Formula & Space group & Case & Method & Calculated E$_{g}$ [eV] \\
\hline
calcite CaCO$_{3}$ & R$\bar{3}$c & (0001) plane strained biaxially by +0.8% & HSE06@PBE & 7.22 \\